Computed values

We ran DFT (r2SCAN) on orthorhombic MgCa₂S₃ [Immm] and found that its calculated band gap is 3.06 eV.